Compound & System & Theory & Remark & Average ion-clamped dielectric constant ε∞ \\
\hline
Ba-doped tetragonal (P42/nmc) ZrO2 with Ba on 3.12% of cation sites and compensating vacancies on 1.56% of O sites & epitaxial constraint: polar phase (111), biaxial strain +2%, orientation of lowest energy for this phase, 1 SQS, Zr31BaO63 & DFT-LDA & not checked against measurements; the tetragonal cell is distorted, and is tetragonal only on average & 5.48 \\
monoclinic Hf0.5Zr0.5O2 (P21/c) containing Nb substituents at 12.5% of cation sites, with charge neutrality kept by cation vacancies at 3.12% of cation sites & fully relaxed, single Zr14Hf13Nb4O64 SQS & r²SCAN+rVV10 & not checked against measurements & 4.89 \\
In-doped tetragonal (P42/nmc) ZrO2 with In on 12.5% of cation sites and compensating vacancies on 3.12% of O sites & fully relaxed, single Zr28In4O62 SQS & hybrid DFT (HSE06) & not checked against measurements & 4.65 \\
tetragonal (P42/nmc) HfO2 with La on 12.5% of the cation sites and compensating vacancies on 3.12% of the O sites, with the dopants clustered on neighbouring sites & fully relaxed Hf28La4O62 supercell & DFT (r2SCAN) & not checked against measurements; the tetragonal cell is distorted, and is tetragonal only on average & 4.63 \\
t-phase ZrO2 (P42/nmc) doped with 3.12% La (cation-site basis) and 1.56% F (anion-site basis) & fully relaxed, single Zr31LaO63F SQS & DFT (r2SCAN) & not checked against measurements & 5.02 \\
La-doped tetragonal (P42/nmc) Hf0.75Zr0.25O2 with La on 6.25% of cation sites and compensating vacancies on 1.56% of O sites & fully relaxed, single Hf23Zr7La2O63 SQS & r²SCAN+rVV10 & not checked against measurements; the tetragonal cell is distorted, and is tetragonal only on average; the cell is held, and may deform if free; the atoms moved further after the cell was relaxed, which leaves some stress & 4.80 \\
monoclinic (P21/c) Hf0.5Zr0.5O2 with Be on 3.12% of the cation sites and compensating vacancies on 1.56% of the O sites & stress-free, one quasi-random Zr16Hf15BeO63 cell & DFT (PBEsol) & not checked against measurements & 5.05 \\
In-doped tetragonal (P42/nmc) ZrO2 with In on 6.25% of cation sites and compensating vacancies on 1.56% of O sites & epitaxial constraint: polar phase (001), biaxial strain 0%, orientation of lowest energy for this phase, 1 SQS, Zr30In2O63 & DFT (PBEsol) & not checked against measurements & 5.50 \\
Sb-doped tetragonal (P42/nmc) ZrO2 with Sb on 6.25% of cation sites and compensating vacancies on 1.56% of O sites & fully relaxed, single Zr30Sb2O63 SQS & DFT-LDA & not checked against measurements & 5.75 \\
tetragonal (P42/nmc) ZrO2 with Ge on 6.25% of the cation sites & clamped to the polar phase's (111) plane at +1% biaxial strain, in its own lowest orientation, one quasi-random Zr30Ge2O64 cell & r²SCAN+rVV10 & not checked against measurements & 5.01 \\
polar orthorhombic (Pca21) HfO2 with Ti on 6.25% of the cation sites & (111) film, εxx = εyy = +3%, single SQS cell (Hf30Ti2O64) & r²SCAN+rVV10 & not checked against measurements & 4.80 \\
Cd-doped tetragonal (P42/nmc) ZrO2 with Cd on 6.25% of cation sites and compensating vacancies on 3.12% of O sites & fully relaxed, single Zr30Cd2O62 SQS & DFT (r2SCAN) & not checked against measurements & 5.01 \\
Cd-doped tetragonal (P42/nmc) HfO2 with Cd on 3.12% of cation sites and compensating vacancies on 1.56% of O sites & fully relaxed, single Hf31CdO63 SQS & DFT-LDA & not checked against measurements; the cell is held, and may deform if free & 5.19 \\
Co-doped tetragonal (P42/nmc) HfO2 with Co on 6.25% of cation sites and compensating vacancies on 3.12% of O sites & fully relaxed, single Hf30Co2O62 SQS & DFT (PBEsol) & not checked against measurements; the tetragonal cell is distorted, and is tetragonal only on average & 5.16 \\
La-doped tetragonal (P42/nmc) Hf0.5Zr0.5O2 with La on 12.5% of cation sites and compensating vacancies on 3.12% of O sites & fully relaxed, single Hf14Zr14La4O62 SQS & DFT-LDA & not checked against measurements; the tetragonal cell is distorted, and is tetragonal only on average & 5.28 \\
tetragonal (P42/nmc) ZrO2 with Zn on 3.12% of the cation sites and W on 3.12% of the cation sites & stress-free, one quasi-random Zr30ZnWO64 cell & DFT (r2SCAN) & not checked against measurements & 5.06 \\
Hf0.5Zr0.5O2 with the monoclinic P21/c structure, Gd acceptors on 12.5% of the cation sublattice, O-site vacancies (3.12%) providing charge compensation & fully relaxed, single Hf14Zr14Gd4O62 SQS & DFT (r2SCAN) & not checked against measurements & 4.58 \\
polar orthorhombic (Pca21) Hf0.5Zr0.5O2 with Te on 12.5% of the cation sites & fully relaxed, single Hf14Zr14Te4O64 SQS & DFT (PBEsol) & not checked against measurements & 5.67 \\
polar orthorhombic (Pca21) ZrO2 with Cr on 12.5% of the cation sites and compensating vacancies on 3.12% of the O sites & stress-free, one quasi-random Zr28Cr4O62 cell & hybrid DFT (HSE06) & not checked against measurements & 4.69 \\
polar Pca2₁ Hf0.5Zr0.5O2 with cation-site fractions of 12.5% Ga and 12.5% Ta & fully relaxed, single Hf12Zr12Ga4Ta4O64 SQS & DFT (r2SCAN) & not checked against measurements; the polar phase is strongly distorted & 4.83 \\
tetragonal (P42/nmc) ZrO2 with La on 6.25% of the cation sites and Mo on 3.12% of the cation sites & stress-free, one quasi-random Zr29La2MoO64 cell & DFT (PBEsol) & not checked against measurements & 5.61 \\
Al-doped tetragonal (P42/nmc) ZrO2 with Al on 6.25% of cation sites and compensating vacancies on 1.56% of O sites & epitaxial constraint: polar phase (111), biaxial strain +1%, orientation of lowest energy for this phase, 1 SQS, Zr30Al2O63 & DFT (PBEsol) & not checked against measurements; the tetragonal cell is distorted, and is tetragonal only on average & 5.41 \\
tetragonal HfO2 (P42/nmc) with Ce on 6.25% of cation sites in a layer-by-layer filling of adjacent cation planes normal to the polar phase's b axis & fully relaxed Hf30Ce2O64 supercell & DFT (r2SCAN) & not checked against measurements & 4.88 \\
tetragonal (P42/nmc) ZrO2 doped with 12.5 at.% Sn (cation basis) & fully relaxed, single Zr28Sn4O64 SQS & DFT (r2SCAN) & not checked against measurements; the tetragonal cell is distorted, and is tetragonal only on average & 4.95 \\
P21/c ZrO2 with 3.12% of the cations replaced by C & fully relaxed, single Zr31CO64 SQS & DFT (PBEsol) & not checked against measurements & 5.19 \\
Hf0.5Zr0.5O2 with the monoclinic P21/c structure, Co acceptors on 6.25% of the cation sublattice, O-site vacancies (3.12%) providing charge compensation & fully relaxed, single Hf15Zr15Co2O62 SQS & DFT (PBEsol) & not checked against measurements & 5.17 \\
monoclinic (P21/c) HfO2 with Sm on 12.5% of the cation sites and compensating vacancies on 3.12% of the O sites & stress-free, one quasi-random Hf28Sm4O62 cell & DFT (r2SCAN) & not checked against measurements & 4.46 \\
tetragonal (P42/nmc) HfO2 with In on 6.25% of the cation sites and compensating vacancies on 1.56% of the O sites & clamped to the polar phase's (001) plane at 0% biaxial strain, in its own lowest orientation, one quasi-random Hf30In2O63 cell & r²SCAN+rVV10 & not checked against measurements; the tetragonal cell is distorted, and is tetragonal only on average & 4.69 \\
Mg-doped tetragonal (P42/nmc) HfO2 with Mg on 3.12% of cation sites and compensating vacancies on 1.56% of O sites & epitaxial constraint: polar phase (111), biaxial strain -2%, orientation of lowest energy for this phase, 1 SQS, Hf31MgO63 & r²SCAN+rVV10 & not checked against measurements; the tetragonal cell is distorted, and is tetragonal only on average & 4.67 \\
tetragonal (P42/nmc) Hf0.5Zr0.5O2 doped with 6.25 at.% Ti (cation basis) & epitaxial constraint: polar phase (001), biaxial strain -2%, orientation of lowest energy for this phase, 1 SQS, Hf15Zr15Ti2O64 & DFT (r2SCAN) & not checked against measurements; the tetragonal cell is distorted, and is tetragonal only on average & 4.97 \\
Yb-doped tetragonal (P42/nmc) Hf0.5Zr0.5O2 with Yb on 6.25% of cation sites and compensating vacancies on 1.56% of O sites & fully relaxed, single Hf15Zr15Yb2O63 SQS & hybrid DFT (HSE06) & not checked against measurements & 4.55 \\
polar Pca2₁ HfO2 with cation-site Gd and anion-site F fractions of 6.25% and 3.12% respectively & fully relaxed, single Hf30Gd2O62F2 SQS & r²SCAN+rVV10 & not checked against measurements & 4.64 \\